Computed values

crystal & functional & remark & share of the nitride etch rate (ER) from the helper molecule & log10 of the nitride selectivity \\
\hline
HF with trifluoroacetic acid, 280 °C, 15000 Pa & B3LYP-D3(BJ) saddle energies with OrbMol vibrations in Eyring rates & the pressure is the additive's, beside 1,000 Pa of HF & 0.95 & 3.75 \\